Calculated properties

Q: What does optB88-vdW//rev-vdW-DF2 give for ScI2* dissociation to ScI* + I* on the Al3Sc(111) surface exposing both Al and Sc (remark: this method puts whole depositions too far uphill)?
A: The reaction energy (each species adsorbed separately) is 0.82 eV.

Task: estimate the ωB97M-V//r2SCAN+rVV10 result for the reaction HfCp2Me2 → Hf(C5H5)2Me* + Me* (opening one of the surface's Si-Si bonds; HfCp2Me2 = bis(cyclopentadienyl)dimethylhafnium) on H-terminated Si(100)-(2×1), one H per surface dimer atom (supercell area of 1.18 nm²) (remark: not checked against measurements).
Answer: reaction energy (from the separated reactants to the adsorbed products) -0.69 eV

Q: What does optB88-vdW//rev-vdW-DF2 give for Al(CH3CH(CH2)CH3)2I → Al(CH3CH(CH2)CH3)2 + I (all species adsorbed, Al3Ti(110), Al termination) (remark: this method puts whole depositions too far uphill)?
A: The reaction energy (each species adsorbed separately) is -0.18 eV.

Q: What does RPBE//rev-vdW-DF2 give for CHCO(a) → CHC(a) + O(a) on the Rh(111) surface with a preadsorbed oxygen density of 6.0 atoms/nm² (A = 1.01 nm²) (remark: not checked against measurements)?
A: The reaction energy (each species adsorbed separately) is 1.42 eV.

Task: estimate the PBE0-D3(BJ) on r2SCAN+rVV10 geometries result for the reaction Y-O + H2O → Y-OH + H-O of one molecule with one Y-O bond in glassy Y2Si2O7 (at one representative 2.19 Å Y–O bond, attacked Y coordinated by 7 O, leaving O by 1 Si and 2 Y at 108° and 141° to that bond) (remark: the same calculation in r2SCAN+rVV10 missed its lab check on reaction energies; a learned potential made the glass; other bonds change too; the search is unsure in glasses with a metal; the attacked bond doesn't fully break).
Answer: reaction energy (from the free gas and the empty glass, negative if favourable) 0.32 eV

Q: What does rev-vdW-DF2 give for the dissociation step *CCHCC → *CHC + *C2 on the (110) facet of IrAl terminated by both Al and Ir (remark: not checked against measurements)?
A: The reaction energy (each species adsorbed separately) is -0.16 eV.

Q: What does RPBE//rev-vdW-DF2 give for AlF2* → AlF* + F* on Mo(111) (remark: this method puts whole depositions too far uphill)?
A: The reaction energy (each species adsorbed separately) is 0.25 eV.

Task: estimate the rev-vdW-DF2 result for the reaction cyclo[CH2CH2CH2CH2CH]* → cyclo[CH2CH2CH2CHCH]* + H* on Si-terminated C49-TiSi2(021) (axes a < c < b) (remark: not checked against measurements).
Answer: reaction energy (each species adsorbed separately) 0.15 eV